binary-encounter-Bethe (BEB) theory on Hartree-Fock orbitals with an ωB97M-V threshold predicts that gaseous Ga(NH2)3 (name: triamidogallium) (remark: not checked against measurements) has an electron-impact TICS at 10 eV of 0.0944 Å², an electron-impact TICS at 12 eV of 0.591 Å², an electron-impact TICS at 15 eV of 1.64 Å², an electron-impact TICS at 20 eV of 3.70 Å², an electron-impact TICS at 30 eV of 6.80 Å² and an electron-impact TICS at 50 eV of 9.57 Å².